## HfTa2ZrSi4 (Pmm2), neutral point defect V_Hf, 32-atom supercell
DFT (r2SCAN) results
mean outward shift of the defect site's first shell of neighbours: -0.065 Å
largest shift of a host atom: 0.249 Å

## SnGeSSe (Pmc2_1), (110) facet, 8.8 Å slab
DFT-PBE results
remark: doubtful: it includes the strain energy of another functional's geometry
surface energy: 0.30 J/m²